When lead difluoride (space group P4₁2₁2) is calculated with LAK, the directional harmonic mean hole mass ⟨1/mh*⟩⁻¹ is 2.623 mₑ.

When Hf3ZrO8 (space group P1) (-0.75% biaxial strain in the (001) plane) is calculated with r²SCAN, the directional harmonic mean hole mass ⟨1/mh*⟩⁻¹ is 1.976 mₑ, the energy relative to the unstrained structure is 1.958 meV/atom and the average in-plane stress (tensile positive) is -3.443 GPa.

When MgZnSiGeO6 (space group R3) (+3% biaxial strain in the (0001) plane) is calculated with PBE (remark: doubtful), the directional harmonic mean hole mass ⟨1/mh*⟩⁻¹ is 3.129 mₑ and the energy relative to the unstrained structure is 24.20 meV/atom.

We ran PBEsol on Sc2InAl2N5 (space group I4/mmm) (-1% uniaxial strain along [001]) and found that its directional harmonic mean hole mass ⟨1/mh*⟩⁻¹ is 0.333 mₑ, its energy relative to the unstrained structure is 1.028 meV/atom and its axial stress under uniaxial loading (tensile positive) is -3.058 GPa.

When Ge4 S3 Se1 (space group Imm2) is calculated with rev-vdW-DF2, the directional harmonic mean hole mass ⟨1/mh*⟩⁻¹ is 0.126 mₑ.

When Fe1 La2 Li1 O6 (space group R3̄) (under biaxial strain of +1.2% in the (0001) plane) is calculated with r²SCAN, the directional harmonic mean hole mass ⟨1/mh*⟩⁻¹ is 1.297 mₑ, the largest local magnetic moment (spin contribution) is 2.560 μ_B, the energy relative to the unstrained structure is 2.066 meV/atom and the average in-plane stress (tensile positive) is 2.774 GPa.

When Ge9 Si1 (space group I4̄m2) is calculated with PBEsol (remark: doubtful: the gap is so narrow that the bands may be inverted), the directional harmonic mean hole mass ⟨1/mh*⟩⁻¹ is 0.040 mₑ.

We ran AM05 on Al1 Ga1 In3 P5 (space group Imm2) (+1.8% shear deformation between [100] and [010]) and found that its directional harmonic mean hole mass ⟨1/mh*⟩⁻¹ is 0.206 mₑ.

We ran PBEsol on Mo1 S8 W3 (space group P6̄m2) and found that its directional harmonic mean hole mass ⟨1/mh*⟩⁻¹ is 0.740 mₑ.

We ran r²SCAN+D3(BJ) on rock-salt AgCl (space group Fm-3m) and found that its directional harmonic mean hole mass ⟨1/mh*⟩⁻¹ is 0.692 mₑ.

When zinc pyroarsenate (space group C2/m) (-1% [010] uniaxial strain) is calculated with r²SCAN, the directional harmonic mean hole mass ⟨1/mh*⟩⁻¹ is 1.562 mₑ, the energy relative to the unstrained structure is 0.422 meV/atom and the axial stress under uniaxial loading (tensile positive) is -1.051 GPa.

When Ge1 Mg4 O8 Si1 (space group C2/m) (cell parameters taken from Mg₄SnSiO₈) is calculated with PBE (remark: doubtful), the directional harmonic mean hole mass ⟨1/mh*⟩⁻¹ is 3.180 mₑ.

We ran LDA on arsenic(III) iodide (space group R3̄) (-1% [11̄00] uniaxial strain) (remark: doubtful) and found that its directional harmonic mean hole mass ⟨1/mh*⟩⁻¹ is 1.076 mₑ.

When Ge4 O8 Sn1 Ti1 (space group P2/m) is calculated with PBE (remark: doubtful), the directional harmonic mean hole mass ⟨1/mh*⟩⁻¹ is 1.244 mₑ.

We ran PBEsol on stishovite (SiO2) (space group P42/mnm) and found that its directional harmonic mean hole mass ⟨1/mh*⟩⁻¹ is 1.240 mₑ.

When Mg7ZnO8 (space group P2/m) (at 1.5 GPa) is calculated with PBE, the directional harmonic mean hole mass ⟨1/mh*⟩⁻¹ is 2.485 mₑ.

When Cd2 Cl1 I3 (space group R3̄m) (under biaxial strain of +1.6% in the (0001) plane) is calculated with r²SCAN+D3(BJ), the directional harmonic mean hole mass ⟨1/mh*⟩⁻¹ is 0.681 mₑ.

When Sn2Ge2SeTe3 (space group Cm) (-3% uniaxial strain along [001]) is calculated with TPSS (remark: doubtful: the gap is so narrow that the bands may be inverted), the directional harmonic mean hole mass ⟨1/mh*⟩⁻¹ is 0.212 mₑ.

When indium(III) fluoride (space group Pm3̄m) (under biaxial strain of -1% in the (110) plane) is calculated with LDA (remark: doubtful), the directional harmonic mean hole mass ⟨1/mh*⟩⁻¹ is 2.712 mₑ.

When Al3 Ga1 O6 (space group R3) (under biaxial strain of +1% in the (0001) plane) is calculated with PBEsol, the directional harmonic mean hole mass ⟨1/mh*⟩⁻¹ is 2.048 mₑ, the energy relative to the unstrained structure is 2.708 meV/atom and the average in-plane stress (tensile positive) is 5.218 GPa.

When Co4 Mg1 O8 Zn1 (space group F4̄3m) is calculated with PBEsol+U, the directional harmonic mean hole mass ⟨1/mh*⟩⁻¹ is 3.200 mₑ.

We ran LDA on Cd2 Mg3 O5 (space group Immm) and found that its directional harmonic mean hole mass ⟨1/mh*⟩⁻¹ is 1.461 mₑ.

We ran r²SCAN on Al3 As1 P2 (space group Pmm2) (+2.4% shear deformation between [001] and [100]) and found that its directional harmonic mean hole mass ⟨1/mh*⟩⁻¹ is 0.342 mₑ.

When scandium orthoaluminate (space group C2/m) is calculated with PBEsol, the directional harmonic mean hole mass ⟨1/mh*⟩⁻¹ is 2.215 mₑ.